First-principles data

* TiRhSi [Pnma], (100) surface, ending in Ti over Rh: r2SCAN electron work function 3.4 eV
* AuO [C2/m, No. 12]: r2SCAN+rVV10 calculated E_g (direct) 0.66 eV, calculated band gap with SOC 0.18 eV
* InBeNaF4 [P2_1/m, No. 11]: r2SCAN+rVV10 area-normalized exfoliation energy 14.3 meV Å⁻², energy cost per atom of exfoliating a layer 27 meV/atom, depth of the monolayer valence band maximum below the vacuum level 6.37 eV, χ (monolayer) 1.86 eV
* CaS3O10 [P2_1/c, No. 14], Ca-site vacancy: r2SCAN with HSE06 band edges (remark: further charges may be stable) emission FWHM at 300 K for electron capture in charge state -1 0.90 eV